When Fe3Cr2Si3O12 (space group Cc) is calculated with r²SCAN+U, the B$_0$ is 169 GPa.